A Co interstitial defect in 4H-SiC (4H polytype, charge 0, spin 1/2, about Cs symmetry, nucleus: Co with 4 C at 1.94 to 2.03 Å and 6 Si at 2.20 to 2.32 Å, part of the defect and with the most spin) was studied in HSE06 (remark: transition-metal guests' couplings missed their lab check; this charge is never the stable one; the orbital term is left out, and may be large), where its ⁵⁹Co isotropic hyperfine parameter a equals -125 MHz and its anisotropic ⁵⁹Co hyperfine parameter b (A∥ = a + 2b) equals -123 MHz.